Relaxed structures from a DFT study of Mn on Zr's site in HfZrO4 (P21)

They can include metastable forms and reference structures, such as a clean host or a free molecule. Learned potentials proposed many of the starting structures, and made any amorphous part.

A periodic cell (Hf16MnO64Zr15, charge +3), relaxed in r2SCAN with forces of up to 0.21 eV/Å left:
96
Lattice="-0.0046 0 10.5321 10.0993 0 5.2652 -0.0023 10.1551 5.266" pbc="T T T"
O 2.147 0.889 1.882
Mn 1.274 2.411 2.248
O 2.376 3.13 3.229
O 0.258 1.643 3.476
O 5.222 1.255 3.854
O 0.178 6.377 3.897
O 7.878 0.7 4.479
O 2.832 0.755 4.498
O 2.822 5.839 4.541
Hf 3.88 2.459 5.196
Hf 1.163 5.107 5.489
O 2.216 3.308 5.921
O 7.295 3.311 5.985
O 2.261 8.474 6.022
O 9.955 1.291 6.33
O 4.877 1.247 6.468
O 4.86 6.326 6.458
O 4.87 3.777 6.689
O 7.241 0.747 7.123
O 2.256 0.735 7.161
O 7.19 5.751 7.187
O 2.175 5.852 7.208
Zr 1.203 2.507 7.734
Zr 6.238 2.557 7.743
Zr 6.274 7.57 7.734
Zr 1.175 7.657 7.735
Zr 8.93 0.072 7.99
Zr 3.861 5.087 8.061
Zr 3.927 10.107 8.054
Zr 8.917 5.063 8.165
O 7.931 3.235 8.618
O 2.847 3.29 8.649
O 7.948 8.334 8.607
O 2.877 8.36 8.646
O 0.126 1.248 8.986
O 5.251 1.263 9.131
O 5.202 6.35 9.137
O 0.21 6.395 9.167
O 5.246 3.806 9.335
O 5.242 8.886 9.317
O 0.223 9.045 9.296
O 0.076 3.809 9.507
O 10.014 3.993 9.652
O 2.836 0.755 9.799
O 7.973 0.754 9.767
O 7.832 5.891 9.807
O 2.846 5.799 9.866
Hf 3.904 2.506 10.33
Hf 8.861 2.57 10.445
Hf 3.901 7.6 10.36
Hf 8.935 7.634 10.368
Hf 1.189 5.055 10.715
Hf 6.204 5.104 10.698
Hf 6.236 10.119 10.689
Hf 1.296 10.053 10.757
O 2.104 3.107 11.213
O 7.189 3.329 11.242
O 7.264 8.368 11.241
O 2.243 8.312 11.28
O 10.007 1.226 11.559
O 4.846 1.233 11.72
O 4.847 6.351 11.764
O 9.881 6.365 11.767
O 4.726 3.783 11.948
O 4.897 8.872 11.939
O 9.936 8.921 11.901
O 9.923 3.768 12.13
O 0.11 3.658 12.307
O 7.264 0.822 12.376
O 2.16 5.722 12.46
O 7.198 5.788 12.453
Zr 6.163 2.554 12.988
Zr 1.195 7.56 13.045
Zr 6.293 7.628 13.027
Zr 3.901 5.189 13.331
Zr 3.91 10.111 13.346
Zr 8.901 5.105 13.383
O 7.797 3.318 13.908
O 2.896 8.313 13.9
O 7.991 8.366 13.871
O 5.248 6.354 14.41
O 5.002 3.787 14.593
O 0.203 8.887 14.569
O 5.266 8.879 14.618
O 7.861 5.897 15.1
Hf 8.815 2.443 15.539
Hf 8.956 7.63 15.625
Hf 3.89 7.617 15.658
Hf 1.152 10.146 15.864
Hf 6.22 5.065 15.973
Hf 6.282 10.148 15.952
O 7.327 8.419 16.534
O 9.876 6.23 17.016
O 9.974 8.809 17.196
O 4.927 8.862 17.209
Zr 8.896 10.101 18.489

A periodic cell (Hf16MnO64Zr15, charge +1, atomic moments summing to 2 μB), relaxed in r2SCAN with forces of up to 0.33 eV/Å left:
96
Lattice="-0.0046 0 10.5321 10.0993 0 5.2652 -0.0023 10.1551 5.266" pbc="T T T"
O 2.144 0.801 1.914
Mn 1.282 2.406 2.223
O 2.489 3.138 3.236
O 0.255 1.445 3.731
O 5.235 1.264 3.852
O 0.179 6.402 3.869
O 2.88 0.727 4.543
O 7.907 0.74 4.544
O 2.829 5.808 4.545
Hf 3.848 2.478 5.164
Hf 1.2 0.02 5.409
Hf 1.153 5.108 5.473
O 2.207 3.309 5.961
O 7.279 3.322 5.984
O 2.233 8.424 5.994
O 9.977 1.305 6.419
O 4.865 1.264 6.459
O 4.847 6.335 6.456
O 4.865 3.792 6.698
O 2.199 0.747 7.156
O 7.25 0.751 7.152
O 2.164 5.838 7.211
O 7.187 5.765 7.191
Zr 1.165 7.647 7.742
Zr 6.26 7.587 7.742
Zr 1.188 2.539 7.76
Zr 6.239 2.557 7.752
Zr 8.974 0.092 8.052
Zr 3.854 5.093 8.074
Zr 8.933 5.056 8.134
Zr 3.905 10.131 8.061
O 7.902 3.256 8.629
O 2.881 8.341 8.62
O 7.937 8.361 8.608
O 2.854 3.284 8.659
O 0.16 1.273 9.082
O 5.239 1.262 9.123
O 0.185 6.37 9.149
O 5.199 6.353 9.133
O 5.233 8.893 9.337
O 0.203 8.956 9.315
O 5.234 3.81 9.351
O 0.117 3.815 9.455
O 10.072 3.985 9.574
O 2.847 0.743 9.806
O 7.939 0.74 9.808
O 7.846 5.891 9.812
O 2.834 5.805 9.867
Hf 3.902 2.513 10.352
Hf 8.921 2.562 10.384
Hf 3.866 7.617 10.371
Hf 8.928 7.64 10.357
Hf 1.172 -0.001 10.648
Hf 1.179 5.047 10.746
Hf 6.221 5.092 10.703
Hf 6.237 10.141 10.702
O 2.166 3.17 11.247
O 7.235 3.312 11.248
O 2.209 8.386 11.238
O 7.251 8.368 11.236
O 4.853 1.245 11.722
O 9.934 1.262 11.68
O 4.841 6.348 11.748
O 9.881 6.374 11.75
O 4.887 8.883 11.948
O 9.924 8.926 11.915
O 4.805 3.793 11.953
O 9.936 3.801 12.082
O 0.02 3.701 12.177
O 7.225 0.756 12.426
O 2.163 5.803 12.453
O 7.198 5.791 12.457
Zr 6.207 2.55 12.992
Zr 1.176 7.62 12.999
Zr 6.273 7.632 13.02
Zr 3.869 5.143 13.305
Zr 3.869 10.138 13.327
Zr 8.899 5.098 13.37
O 7.854 3.287 13.918
O 2.88 8.322 13.885
O 7.962 8.361 13.877
O 5.222 6.344 14.389
O 5.041 3.79 14.604
O 0.195 8.912 14.577
O 5.241 8.879 14.614
O 7.854 5.866 15.098
Hf 8.877 2.502 15.622
Hf 3.875 7.611 15.639
Hf 8.933 7.626 15.62
Hf 6.201 5.069 15.977
Hf 6.256 10.139 15.96
O 7.274 8.374 16.512
O 9.871 6.273 17.003
O 4.896 8.866 17.213
O 9.925 8.864 17.181
Zr 8.912 10.154 18.548

A periodic cell (Hf16MnO64Zr15, charge +1, atomic moments summing to 3.8 μB), relaxed in r2SCAN with forces of up to 0.22 eV/Å left:
96
Lattice="-0.0046 0 10.5321 10.0993 0 5.2652 -0.0023 10.1551 5.266" pbc="T T T"
O 2.147 0.723 1.935
Mn 1.149 2.293 2.196
O 2.567 3.189 3.227
O 0.23 1.424 3.695
O 5.244 1.261 3.842
O 0.181 6.394 3.863
O 0 3.957 4.264
O 2.837 5.817 4.542
O 2.89 0.714 4.555
O 7.923 0.75 4.56
Hf 3.886 2.472 5.123
Hf 1.212 0.013 5.411
Hf 1.15 5.11 5.444
O 2.214 3.288 5.88
O 7.258 3.312 5.966
O 2.224 8.38 5.979
O 9.993 1.297 6.413
O 4.877 1.261 6.451
O 4.847 6.337 6.461
O 4.856 3.793 6.688
O 2.196 0.732 7.168
O 7.251 0.749 7.155
O 2.151 5.803 7.205
O 7.192 5.766 7.19
Zr 1.184 2.536 7.74
Zr 6.238 2.561 7.737
Zr 1.171 7.638 7.739
Zr 6.257 7.585 7.746
Zr 8.941 0.047 8.052
Zr 8.946 5.049 8.099
Zr 3.846 5.087 8.076
Zr 3.894 10.129 8.06
O 7.9 3.254 8.622
O 2.893 8.31 8.611
O 7.936 8.371 8.609
O 2.856 3.257 8.66
O 0.175 1.278 9.08
O 5.245 1.267 9.123
O 5.198 6.346 9.131
O 0.187 6.366 9.153
O 5.239 3.807 9.345
O 0.206 8.946 9.318
O 5.239 8.882 9.341
O 0.164 3.81 9.425
O 2.862 0.738 9.822
O 7.944 0.728 9.813
O 7.849 5.89 9.814
O 2.834 5.782 9.87
Hf 3.925 2.507 10.351
Hf 8.919 2.564 10.364
Hf 3.867 7.607 10.37
Hf 8.923 7.634 10.35
Hf 6.223 5.094 10.698
Hf 6.246 10.138 10.695
Hf 1.151 5.064 10.76
O 7.243 3.313 11.244
O 2.208 8.383 11.235
O 7.257 8.369 11.242
O 2.19 3.148 11.349
O 4.867 1.248 11.72
O 9.947 1.277 11.663
O 4.851 6.349 11.745
O 9.884 6.371 11.742
O 4.807 3.794 11.948
O 4.886 8.882 11.947
O 9.926 8.919 11.913
O 9.947 3.813 12.052
O 7.234 0.757 12.43
O 2.166 5.823 12.443
O 7.201 5.788 12.459
Zr 6.218 2.556 12.988
Zr 1.175 7.633 13
Zr 6.261 7.627 13.014
Zr 8.919 0.01 13.291
Zr 3.853 5.14 13.311
Zr 3.877 10.142 13.322
Zr 8.908 5.104 13.357
O 7.892 3.28 13.903
O 2.885 8.335 13.886
O 7.961 8.348 13.877
O 5.22 6.345 14.389
O 5.096 3.795 14.589
O 0.198 8.906 14.574
O 5.252 8.88 14.61
O 7.866 5.856 15.099
Hf 8.892 2.54 15.62
Hf 3.886 7.609 15.634
Hf 8.933 7.633 15.624
Hf 1.198 10.12 15.912
Hf 6.202 5.075 15.975
Hf 6.257 10.137 15.966
O 7.271 8.37 16.514
O 9.882 6.319 17.001
O 4.895 8.869 17.212
O 9.928 8.885 17.185
O 10.021 3.739 17.349

A periodic cell (Hf16MnO64Zr15, charge -1, atomic moments summing to 3.9 μB), relaxed in r2SCAN with forces of up to 0.14 eV/Å left:
96
Lattice="-0.0046 0 10.5321 10.0993 0 5.2652 -0.0023 10.1551 5.266" pbc="T T T"
O 2.196 0.461 1.913
Mn 1.334 2.369 2.359
O 2.8 3.15 3.313
O 0.281 1.389 3.826
O 5.271 1.27 3.87
O 0.184 6.405 3.859
O 0.048 3.947 4.185
O 2.903 0.682 4.585
O 7.934 0.732 4.591
O 2.848 5.782 4.564
Hf 3.83 2.517 5.079
Hf 1.182 0.047 5.421
Hf 6.237 0.006 5.44
Hf 1.147 5.103 5.438
O 7.198 3.257 5.938
O 2.164 8.264 5.909
O 2.181 3.281 5.969
O 4.849 1.267 6.466
O 10.013 1.343 6.497
O 4.848 6.34 6.453
O 4.839 3.81 6.68
O 2.161 0.718 7.192
O 7.239 0.727 7.179
O 2.131 5.776 7.219
O 7.194 5.764 7.182
Zr 1.173 2.568 7.742
Zr 6.219 2.557 7.723
Zr 6.248 7.594 7.734
Zr 1.185 7.651 7.714
Zr 3.874 0.004 8.057
Zr 8.984 0.094 8.057
Zr 3.84 5.083 8.079
Zr 8.95 5.066 8.065
Zr 3.906 10.121 8.075
O 2.879 3.237 8.648
O 7.907 3.246 8.607
O 2.922 8.243 8.596
O 7.941 8.356 8.593
O 0.182 1.303 9.139
O 5.244 1.268 9.134
O 5.21 6.34 9.122
O 0.177 6.385 9.139
O 0.198 3.832 9.325
O 5.231 3.807 9.347
O 0.211 8.948 9.307
O 5.256 8.87 9.346
O 2.865 0.729 9.829
O 7.948 0.738 9.827
O 7.856 5.88 9.817
O 2.843 5.765 9.876
Hf 8.921 7.643 10.345
Hf 3.87 2.53 10.381
Hf 8.938 2.582 10.36
Hf 3.866 7.597 10.374
Hf 6.245 0 10.693
Hf 6.221 5.088 10.693
Hf 1.123 5.065 10.752
O 7.249 3.3 11.239
O 2.195 8.374 11.215
O 7.24 8.353 11.228
O 2.144 3.19 11.303
O 4.863 1.26 11.731
O 9.911 1.305 11.725
O 4.843 6.333 11.732
O 9.879 6.377 11.735
O 4.846 3.794 11.938
O 4.877 8.882 11.944
O 9.898 8.928 11.908
O 9.911 3.83 11.988
O 7.216 0.73 12.446
O 2.133 5.798 12.463
O 7.2 5.783 12.456
Zr 6.23 2.554 13.004
Zr 6.249 7.622 13.008
Zr 1.166 7.66 12.986
Zr 8.924 0.039 13.333
Zr 3.812 5.048 13.32
Zr 8.914 5.112 13.344
O 7.916 3.277 13.903
O 2.899 8.32 13.858
O 7.954 8.355 13.863
O 5.206 6.332 14.374
O 5.165 3.802 14.596
O 0.196 8.921 14.571
O 5.253 8.883 14.601
O 7.875 5.854 15.1
Hf 3.877 7.594 15.61
Hf 8.933 7.658 15.608
Hf 8.944 2.58 15.659
Hf 6.204 5.065 15.963
Hf 1.189 10.152 15.961
O 7.257 8.366 16.498
O 9.903 6.408 17
O 9.797 3.886 17.121
O 4.88 8.867 17.192
O 9.914 8.934 17.176

A periodic cell (Hf16MnO64Zr15, charge -3, atomic moments summing to 4 μB), relaxed in r2SCAN with forces of up to 0.23 eV/Å left:
96
Lattice="-0.0046 0 10.5321 10.0993 0 5.2652 -0.0023 10.1551 5.266" pbc="T T T"
O 2.005 0.223 1.976
Mn 1.727 2.158 2.514
Zr 3.864 0.025 2.793
O 2.845 3.467 3.497
O 0.191 6.391 3.833
O 0.191 1.305 3.927
O 5.295 1.295 3.917
O 0.031 3.937 4.192
O 7.899 0.713 4.559
O 2.849 0.75 4.609
O 2.863 5.869 4.587
Hf 3.868 2.561 5.051
Hf 6.215 0.019 5.441
Hf 1.14 0.061 5.418
Hf 1.183 5.075 5.415
O 7.193 3.234 5.94
O 2.124 8.219 5.865
O 2.195 3.273 6.001
O 9.866 1.235 6.433
O 4.829 1.279 6.487
O 4.855 6.352 6.46
O 4.848 3.823 6.662
O 2.123 0.698 7.217
O 7.2 0.7 7.192
O 2.138 5.766 7.214
O 7.206 5.772 7.193
Zr 6.215 2.547 7.724
Zr 6.224 7.621 7.723
Zr 1.197 7.67 7.696
Zr 1.18 2.568 7.752
Zr 8.991 0.09 8.047
Zr 8.969 5.036 8.048
Zr 3.854 0.031 8.066
Zr 3.843 5.093 8.076
O 2.918 3.223 8.612
O 7.909 3.231 8.595
O 2.924 8.221 8.599
O 7.932 8.334 8.583
O 0.17 1.294 9.137
O 5.224 1.277 9.128
O 0.176 6.377 9.108
O 5.225 6.351 9.116
O 0.238 3.822 9.307
O 5.244 3.823 9.345
O 0.206 8.916 9.302
O 5.241 8.898 9.336
O 7.895 0.741 9.815
O 7.865 5.854 9.819
O 2.834 0.739 9.882
O 2.858 5.777 9.855
Hf 8.942 2.558 10.349
Hf 8.912 7.611 10.339
Hf 3.866 2.559 10.398
Hf 3.858 7.614 10.356
Hf 6.229 0.003 10.683
Hf 6.228 5.089 10.701
Hf 1.166 5.03 10.769
O 7.253 3.299 11.242
O 7.219 8.337 11.206
O 2.187 8.386 11.205
O 2.224 3.298 11.252
O 4.883 1.27 11.704
O 9.899 6.337 11.702
O 4.877 6.367 11.712
O 9.877 1.305 11.769
O 4.853 8.903 11.939
O 9.841 8.855 11.891
O 4.865 3.817 11.957
O 9.927 3.814 11.982
O 7.198 0.708 12.444
O 2.17 5.864 12.444
O 7.216 5.793 12.464
Zr 6.23 2.559 13.014
Zr 6.245 7.644 12.99
Zr 1.165 7.67 12.968
Zr 8.9 0.042 13.338
Zr 8.939 5.096 13.326
Zr 3.83 5.098 13.358
O 7.955 3.251 13.883
O 2.896 8.348 13.852
O 7.947 8.342 13.861
O 5.238 6.37 14.397
O 5.275 3.832 14.585
O 0.168 8.909 14.558
O 5.249 8.908 14.572
O 7.903 5.826 15.102
Hf 3.877 7.632 15.618
Hf 8.939 7.636 15.597
Hf 8.96 2.566 15.672
Hf 6.233 5.079 15.976
Hf 1.119 10.132 15.965
O 7.244 8.344 16.479
O 9.928 6.413 16.992
O 9.751 3.911 17.058
O 4.858 8.881 17.162
O 9.891 8.932 17.165

A periodic cell (Hf16MnO64Zr15, charge -2, atomic moments summing to 4.8 μB), relaxed in r2SCAN with forces of up to 0.26 eV/Å left:
96
Lattice="-0.0046 0 10.5321 10.0993 0 5.2652 -0.0023 10.1551 5.266" pbc="T T T"
O 2.162 0.553 1.916
Mn 1.266 2.476 2.457
Zr 3.859 0.002 2.802
O 2.928 3.27 3.371
O 0.178 1.283 3.913
O 5.241 1.278 3.868
O 0.192 6.381 3.85
O 0.094 3.89 4.146
O 2.87 0.722 4.58
O 7.886 0.737 4.559
O 2.85 5.816 4.576
Hf 3.859 2.552 5.065
Hf 1.151 0.047 5.415
Hf 6.218 0.01 5.44
Hf 1.159 5.079 5.423
O 2.174 8.296 5.931
O 2.183 3.27 5.965
O 7.226 3.256 5.957
O 9.851 1.227 6.447
O 4.841 1.272 6.472
O 4.854 6.349 6.459
O 4.856 3.817 6.661
O 2.14 0.704 7.19
O 7.195 0.697 7.195
O 2.144 5.768 7.202
O 7.209 5.771 7.194
Zr 6.221 2.543 7.727
Zr 1.182 2.561 7.745
Zr 1.185 7.628 7.724
Zr 6.238 7.614 7.731
Zr 3.857 0.021 8.064
Zr 8.955 0.053 8.063
Zr 3.857 5.087 8.067
Zr 8.959 5.052 8.052
O 2.914 3.232 8.588
O 7.915 3.237 8.606
O 2.909 8.285 8.595
O 7.941 8.335 8.597
O 0.182 1.292 9.146
O 5.231 1.269 9.13
O 5.228 6.349 9.116
O 0.171 6.361 9.124
O 0.221 3.822 9.318
O 5.241 3.817 9.338
O 0.205 8.896 9.319
O 5.247 8.882 9.341
O 7.884 0.737 9.828
O 2.839 0.753 9.83
O 2.844 5.819 9.829
O 7.887 5.846 9.826
Hf 8.941 2.548 10.351
Hf 3.863 2.554 10.382
Hf 3.866 7.611 10.366
Hf 8.924 7.623 10.351
Hf 1.162 0.014 10.728
Hf 6.214 0.005 10.697
Hf 1.171 5.058 10.742
Hf 6.232 5.082 10.697
O 2.248 3.348 11.208
O 7.262 3.289 11.241
O 2.191 8.376 11.214
O 7.243 8.353 11.223
O 4.847 1.275 11.736
O 9.894 6.347 11.721
O 4.87 6.353 11.709
O 9.884 1.296 11.763
O 4.898 3.814 11.943
O 4.861 8.889 11.943
O 9.905 8.871 11.931
O 9.923 3.818 11.966
O 7.197 0.701 12.45
O 2.166 5.843 12.452
O 7.213 5.786 12.46
Zr 6.243 2.554 13.011
Zr 6.231 7.622 12.998
Zr 1.169 7.661 12.981
Zr 8.912 0.036 13.346
Zr 3.823 5.038 13.334
Zr 8.924 5.086 13.333
O 7.957 3.244 13.884
O 2.888 8.336 13.869
O 7.942 8.327 13.868
O 5.217 6.345 14.383
O 5.281 3.812 14.598
O 0.183 8.911 14.588
O 5.24 8.89 14.595
O 7.896 5.822 15.104
Hf 3.868 7.609 15.616
Hf 8.928 7.631 15.615
Hf 8.958 2.562 15.666
Hf 6.223 5.075 15.971
O 7.239 8.347 16.487
O 9.907 6.389 17.002
O 9.845 3.851 17.132
O 4.86 8.881 17.196
O 9.899 8.922 17.18

A periodic cell (Hf16MnO64Zr15, atomic moments summing to 2.9 μB), relaxed in r2SCAN with forces of up to 0.12 eV/Å left:
96
Lattice="-0.0046 0 10.5321 10.0993 0 5.2652 -0.0023 10.1551 5.266" pbc="T T T"
O 2.187 0.74 1.926
Mn 1.294 2.365 2.228
O 2.691 3.163 3.269
O 0.258 1.423 3.748
O 5.249 1.254 3.844
O 0.172 6.402 3.862
O 2.884 0.692 4.565
O 7.919 0.753 4.572
O 2.825 5.815 4.565
Hf 3.801 2.506 5.07
Hf 1.187 0.031 5.412
Hf 6.228 -0.001 5.436
Hf 1.147 5.098 5.462
O 2.191 3.297 5.978
O 7.274 3.328 5.979
O 2.219 8.391 5.979
O 4.85 1.277 6.441
O 10.011 1.321 6.45
O 4.843 6.348 6.46
O 4.853 3.812 6.68
O 2.173 0.728 7.177
O 7.246 0.753 7.157
O 2.147 5.816 7.218
O 7.188 5.771 7.191
Zr 6.22 2.564 7.727
Zr 1.168 7.642 7.739
Zr 6.255 7.589 7.747
Zr 1.186 2.549 7.758
Zr 8.962 0.083 8.058
Zr 3.845 5.087 8.073
Zr 8.94 5.051 8.102
Zr 3.904 10.132 8.066
O 7.891 3.248 8.626
O 2.889 8.31 8.612
O 7.933 8.373 8.61
O 2.866 3.263 8.659
O 0.174 1.284 9.11
O 5.242 1.268 9.119
O 5.193 6.348 9.128
O 0.177 6.373 9.148
O 5.235 3.81 9.342
O 0.199 8.948 9.318
O 5.238 8.877 9.35
O 0.138 3.823 9.425
O 10.079 3.976 9.551
O 2.861 0.735 9.82
O 7.942 0.729 9.819
O 7.84 5.898 9.819
O 2.831 5.786 9.873
Hf 3.904 2.518 10.363
Hf 8.917 2.564 10.377
Hf 3.858 7.605 10.378
Hf 8.917 7.64 10.356
Hf 6.213 5.095 10.699
Hf 1.15 5.055 10.762
O 7.244 3.315 11.25
O 2.195 8.383 11.23
O 7.247 8.37 11.244
O 2.16 3.163 11.256
O 4.871 1.25 11.718
O 9.924 1.282 11.698
O 4.838 6.34 11.741
O 9.879 6.376 11.743
O 4.828 3.793 11.935
O 9.922 8.932 11.921
O 4.878 8.884 11.95
O 9.928 3.814 12.064
O 7.229 0.746 12.434
O 2.152 5.819 12.454
O 7.197 5.787 12.459
Zr 6.218 2.554 12.996
Zr 1.167 7.637 12.996
Zr 6.248 7.617 13.019
Zr 8.918 0.02 13.308
Zr 3.808 5.058 13.324
Zr 3.87 10.153 13.316
Zr 8.899 5.101 13.364
O 7.887 3.272 13.916
O 2.875 8.334 13.881
O 7.949 8.36 13.875
O 5.198 6.33 14.383
O 5.129 3.788 14.601
O 0.194 8.915 14.584
O 5.242 8.879 14.61
O 7.857 5.865 15.099
Hf 3.873 7.606 15.625
Hf 8.927 7.639 15.62
Hf 8.904 2.534 15.651
Hf 1.187 10.149 15.928
Hf 6.192 5.08 15.97
Hf 6.25 10.14 15.961
O 7.262 8.368 16.511
O 9.871 6.33 16.998
O 4.892 8.872 17.212
O 9.915 8.896 17.185
O 10.06 3.771 17.38

A periodic cell (Hf16MnO64Zr15, charge +2, atomic moments summing to 1.1 μB), relaxed in r2SCAN with forces of up to 0.44 eV/Å left:
96
Lattice="-0.0046 0 10.5321 10.0993 0 5.2652 -0.0023 10.1551 5.266" pbc="T T T"
O 2.129 0.785 1.917
Mn 1.269 2.408 2.245
O 2.416 3.072 3.248
O 0.224 1.555 3.564
O 5.224 1.262 3.846
O 0.186 6.394 3.887
O 2.861 0.744 4.53
O 7.889 0.715 4.497
O 2.837 5.827 4.544
Hf 3.893 2.467 5.181
Hf 1.164 5.116 5.48
O 2.221 3.307 5.915
O 7.287 3.321 5.983
O 2.25 8.436 6.005
O 9.969 1.311 6.352
O 4.88 1.25 6.463
O 4.857 6.33 6.463
O 4.871 3.781 6.697
O 7.26 0.759 7.125
O 2.234 0.737 7.156
O 2.173 5.84 7.214
O 7.194 5.765 7.188
Zr 1.196 2.511 7.743
Zr 6.27 7.582 7.739
Zr 1.169 7.654 7.74
Zr 6.249 2.558 7.753
Zr 8.966 0.093 8.008
Zr 3.897 10.122 8.042
Zr 3.86 5.089 8.076
Zr 8.931 5.057 8.151
O 2.844 3.284 8.646
O 7.896 3.272 8.634
O 2.883 8.342 8.638
O 7.95 8.347 8.607
O 0.136 1.258 9.013
O 5.247 1.266 9.124
O 5.206 6.351 9.137
O 0.207 6.378 9.162
O 5.24 8.888 9.325
O 0.218 8.995 9.308
O 5.231 3.809 9.351
O 0.087 3.808 9.493
O 10.038 4.005 9.627
O 2.85 0.741 9.79
O 7.953 0.751 9.774
O 7.843 5.902 9.812
O 2.846 5.788 9.879
Hf 3.902 2.502 10.34
Hf 8.892 2.566 10.394
Hf 3.895 7.602 10.364
Hf 8.943 7.644 10.362
Hf 1.179 0.004 10.634
Hf 1.179 5.033 10.746
Hf 6.227 5.096 10.695
Hf 1.263 10.091 10.722
Hf 6.239 10.123 10.692
O 2.122 3.095 11.231
O 7.212 3.32 11.243
O 7.267 8.373 11.239
O 2.239 8.348 11.264
O 9.983 1.237 11.59
O 4.857 1.238 11.713
O 4.86 6.35 11.758
O 9.884 6.371 11.763
O 4.902 8.874 11.941
O 9.932 8.926 11.904
O 4.745 3.783 11.958
O 9.943 3.782 12.111
O 0.087 3.707 12.265
O 7.253 0.794 12.394
O 2.177 5.754 12.465
O 7.204 5.786 12.458
Zr 6.181 2.551 12.983
Zr 1.194 7.585 13.03
Zr 6.301 7.635 13.022
Zr 3.913 5.191 13.323
Zr 3.899 10.12 13.335
Zr 8.909 5.098 13.38
O 7.821 3.303 13.906
O 2.905 8.306 13.889
O 7.987 8.364 13.876
O 5.255 6.361 14.408
O 5.025 3.799 14.597
O 0.211 8.903 14.574
O 5.262 8.884 14.614
O 7.867 5.882 15.101
Hf 8.831 2.463 15.565
Hf 8.953 7.628 15.622
Hf 3.892 7.618 15.654
Hf 6.221 5.073 15.98
Hf 6.277 10.146 15.952
O 7.311 8.403 16.526
O 9.885 6.254 17.013
O 9.96 8.829 17.191
O 4.915 8.865 17.21
Zr 8.907 10.118 18.507

A periodic cell (Hf16MnO64Zr15, charge +2, atomic moments summing to 1.2 μB), relaxed in r2SCAN with forces of up to 0.31 eV/Å left:
96
Lattice="-0.0046 0 10.5321 10.0993 0 5.2652 -0.0023 10.1551 5.266" pbc="T T T"
O 2.158 0.738 1.925
Mn 1.16 2.32 2.204
O 2.533 3.147 3.241
O 0.223 1.447 3.685
O 5.24 1.257 3.848
O 0.169 6.407 3.873
O 7.915 0.756 4.546
O 2.839 5.813 4.546
O 2.886 0.706 4.552
Hf 3.867 2.45 5.154
Hf 1.219 0.009 5.418
Hf 1.154 5.116 5.459
O 2.209 3.296 5.887
O 7.259 3.329 5.98
O 2.218 8.38 5.978
O 10.021 1.319 6.418
O 4.884 1.261 6.459
O 4.849 6.34 6.469
O 4.861 3.796 6.71
O 7.273 0.772 7.136
O 2.206 0.754 7.158
O 2.144 5.809 7.218
O 7.225 5.791 7.184
Zr 1.185 2.526 7.747
Zr 1.169 7.64 7.741
Zr 6.239 2.555 7.757
Zr 6.24 7.623 7.752
Zr 8.941 0.058 8.052
Zr 8.977 5.043 8.105
Zr 3.837 5.089 8.086
Zr 3.887 10.127 8.062
O 2.852 3.266 8.647
O 7.89 3.28 8.639
O 2.891 8.307 8.615
O 7.926 8.364 8.627
O 0.163 1.282 9.077
O 5.244 1.256 9.123
O 5.215 6.338 9.131
O 0.168 6.377 9.151
O 5.24 8.877 9.341
O 0.207 8.957 9.324
O 0.135 3.822 9.434
O 5.22 3.8 9.369
O 10.092 3.975 9.552
O 2.855 0.741 9.814
O 7.938 0.745 9.806
O 7.825 5.897 9.825
O 2.841 5.788 9.879
Hf 3.889 2.503 10.364
Hf 8.907 2.57 10.381
Hf 3.865 7.61 10.374
Hf 8.938 7.667 10.368
Hf 6.183 5.075 10.712
Hf 6.245 10.142 10.693
Hf 1.173 5.041 10.761
O 2.215 8.391 11.242
O 2.161 3.165 11.281
O 7.237 3.327 11.259
O 7.264 8.383 11.255
O 4.865 1.254 11.723
O 9.942 1.27 11.664
O 9.873 6.373 11.741
O 4.854 6.351 11.755
O 4.885 8.886 11.947
O 9.926 8.929 11.914
O 4.795 3.792 11.979
O 9.944 3.806 12.055
O 7.233 0.766 12.425
O 2.162 5.819 12.453
O 7.228 5.806 12.462
Zr 6.216 2.544 13.002
Zr 1.183 7.627 13
Zr 6.255 7.651 13.022
Zr 8.915 0.008 13.284
Zr 3.847 5.151 13.319
Zr 3.876 10.142 13.324
Zr 8.943 5.088 13.359
O 7.869 3.303 13.923
O 2.88 8.336 13.892
O 7.952 8.362 13.895
O 5.231 6.341 14.393
O 5.065 3.789 14.613
O 0.195 8.916 14.574
O 5.249 8.876 14.611
O 7.829 5.875 15.113
Hf 8.872 2.53 15.622
Hf 3.882 7.615 15.636
Hf 8.951 7.66 15.642
Hf 1.2 10.127 15.91
Hf 6.148 5.048 15.979
Hf 6.252 10.149 15.96
O 7.281 8.387 16.53
O 9.878 6.306 16.993
O 4.884 8.876 17.205
O 9.932 8.879 17.188
O 10.036 3.726 17.381
